First-principles data

## SnZr$_3$O$_8$ in P$\bar{4}$3m, (111) slab, outermost layer O, subsurface 3 O, from the bulk band edges
DFT-r2SCAN results
valence band maximum below the vacuum level: 7.57 eV

## potassium calcium bromide in Pnma, (100) slab, outermost layer 2 Br, subsurface K, from the bulk band edges
DFT-HSE06 results
valence band maximum below the vacuum level: 8.07 eV

## Ba7Zr(BO3)6 in R-3, (10-11) surface, ending in BO over O, from the bulk band edges
DFT-r2SCAN results
valence band maximum below the vacuum level: 5.86 eV

## Tb$_2$BaS$_4$ in Pnma, (100) slab, outermost layer Ba, subsurface S, from the bulk band edges
DFT-HSE06 results
remark: 4f levels left out
valence band maximum below the vacuum level: 4.85 eV

## ilmenite CdSnO3 in R-3, (01-12) surface, ending in O over O and Cd, from the bulk band edges
DFT-r2SCAN results
valence band maximum below the vacuum level: 6.81 eV

## SrAl2O4 in C2, (001) surface, ending in Sr over O, from the bulk band edges
DFT-r2SCAN results
valence band maximum below the vacuum level: 6.24 eV

## Bi$_2$Mg$_6$PN in Fm$\bar{3}$m, (100) slab, outermost layer half a layer of Bi, subsurface Mg, from the bulk band edges
DFT-r2SCAN results
valence band maximum below the vacuum level: 4.35 eV

## lanthanum sulfate in C2/c, (001) slab, outermost layer half a layer of O, subsurface O, from the bulk band edges
DFT-HSE06 results
valence band maximum below the vacuum level: 8.52 eV

## C$_8$H$_{18}$Cu$_3$N$_{12}$O$_6$S$_2$ in P$\bar{1}$, (001) slab, outermost layer H, subsurface H, H, C and N, from the bulk band edges
r2SCAN+rVV10 results
valence band maximum below the vacuum level: 5.29 eV

## vanadium(V) oxide in C2/m, (001) slab, outermost layer O, subsurface V, from the bulk band edges
DFT-HSE06 results
valence band maximum below the vacuum level: 9.49 eV

## CaCrO3 in Pnma, (010) surface, ending in CaO over O, from the bulk band edges
DFT-HSE06 results
valence band maximum below the vacuum level: 4.54 eV

## Sn2Te5 in C2/m, (001) surface, ending in half a plane of Te over Te and Sn, from the bulk band edges
r2SCAN+rVV10 results
valence band maximum below the vacuum level: 4.69 eV

## CaSb$_2$O$_4$ in C2/m, (100) slab, outermost layer Sb, subsurface SbO$_2$, from the bulk band edges
r2SCAN+rVV10 results
valence band maximum below the vacuum level: 5.22 eV

## ZnBeSi2N4 in I-4, (102) surface, ending in ZnBeSi2N3 over N, from the bulk band edges
DFT-HSE06 results
valence band maximum below the vacuum level: 7.19 eV

## AlSr$_2$GeP in P2$_1$/m, (100) slab, outermost layer SrP, subsurface Sr, from the bulk band edges
DFT-HSE06 results
valence band maximum below the vacuum level: 3.21 eV

## C$_{20}$H$_{26}$O$_{16}$Zn$_2$ in P$\bar{1}$, (001) slab, outermost layer 2 H, subsurface O, from the bulk band edges
DFT-HSE06 results
valence band maximum below the vacuum level: 6.52 eV

## GdY15O24 in C2, (110) surface, ending in YO2 over Y2O2, YO2 and Y, from the bulk band edges
DFT-r2SCAN results
valence band maximum below the vacuum level: 5.19 eV

## barium zirconate in I4/mcm, (110) slab, outermost layer BaO, subsurface ZrO$_2$, from the bulk band edges
DFT-HSE06 results
valence band maximum below the vacuum level: 4.65 eV

## Sc$_3$Cu$_2$CsTe$_6$ in C2/m, (710) slab, outermost layer CuTe, subsurface CsSc$_3$Te$_4$, from the bulk band edges
r2SCAN+rVV10 results
valence band maximum below the vacuum level: 4.42 eV

## Ba2CePtO6 in Fm-3m, (100) surface, ending in CePtO4 over O, from the bulk band edges
DFT-r2SCAN results
valence band maximum below the vacuum level: 4.62 eV

## zirconium trisulfide in Cmcm, (170) slab, outermost layer S, subsurface S, Zr, S, S, S, S, Zr, S and Zr, from the bulk band edges
r2SCAN+rVV10 results
valence band maximum below the vacuum level: 6.01 eV

## SnSrBa$_2$Se$_4$ in P2/m, (001) slab, outermost layer half a layer of BaSn, subsurface 2 Se, from the bulk band edges
DFT-HSE06 results
valence band maximum below the vacuum level: 3.39 eV

## C$_5$H$_{10}$N$_7$NaO$_2$ in P$\bar{1}$, (011) slab, outermost layer 2 H, subsurface HO, from the bulk band edges
DFT-HSE06 results
valence band maximum below the vacuum level: 7.24 eV

## K$_3$CO$_3$F in R$\bar{3}$c, (11$\bar{2}$0) slab, outermost layer 2 K, subsurface O, from the bulk band edges
DFT-r2SCAN results
valence band maximum below the vacuum level: 3.78 eV